DFT results

Ge2CO6 (space group C2), +4.5% shear strain between [010] and [100] by PBEsol => hole effective mass (harmonic mean over directions) 3.561 mₑ, energy difference ΔE with respect to the unstrained lattice 2.390 meV per atom, shear stress component 1.554 GPa
orthorhombic HfSi2O6 (space group C222, orthorhombic), +1.8% shear strain between [100] and [010] by LDA (remark: doubtful) => hole effective mass (harmonic mean over directions) 1.892 mₑ
monoclinic TiSi3O8 (space group P2/m, monoclinic) by PBE => hole effective mass (harmonic mean over directions) 1.663 mₑ, Hill shear modulus 169.0 GPa, Hill Young's modulus E_H 414.0 GPa, Poisson's ratio (Hill) 0.225, longitudinal sound speed in the polycrystalline material 10.71 km s⁻¹
rock-salt MgSe by GLLB-SC => hole effective mass (harmonic mean over directions) 0.435 mₑ
monoclinic Sc3In2AlN6 (space group C2/m, monoclinic) by LDA (remark: doubtful) => hole effective mass (harmonic mean over directions) 0.661 mₑ
TiSiO4 (space group P-3m1) by LDA => hole effective mass (harmonic mean over directions) 1.082 mₑ
α-Zn3P2 (space group P42/nmc) by PBE => hole effective mass (harmonic mean over directions) 0.194 mₑ
GeF4 (space group I4/mmm), at 2 GPa by RPBE+D3 => hole effective mass (harmonic mean over directions) 2.579 mₑ
monoclinic HfO2 by GLLB-SC (remark: doubtful) => hole effective mass (harmonic mean over directions) 4.065 mₑ
rhombohedral ordered Cd0.25Zn0.75S0.5Se0.5 (space group R3m, rhombohedral) by rVV10 => hole effective mass (harmonic mean over directions) 0.242 mₑ
tetragonal GaAlWO6 (space group P-42_1m, tetragonal) by LDA => hole effective mass (harmonic mean over directions) 1.713 mₑ
orthorhombic Ba3HfTi2O9 (space group Amm2, orthorhombic), +2% uniaxial strain along [001] by rSCAN (remark: doubtful) => hole effective mass (harmonic mean over directions) 1.715 mₑ
HfTiCl8 (space group P2) by LDA (remark: doubtful) => hole effective mass (harmonic mean over directions) 1.881 mₑ
hexagonal ordered Mo0.5W0.5SSe (space group P-6m2, hexagonal) by LDA => hole effective mass (harmonic mean over directions) 0.759 mₑ
monoclinic CdSn5S6 (space group Pm, monoclinic), -1.5% biaxial strain in the (010) plane by r2SCAN => hole effective mass (harmonic mean over directions) 0.283 mₑ
rhombohedral GaZnInO4 (space group R3m, rhombohedral) by PBE (remark: doubtful) => hole effective mass (harmonic mean over directions) 0.987 mₑ